Computed values

* rhombohedral Ni3Co3O8 (R-3m): r2SCAN+U volume 9.7 Å³ per atom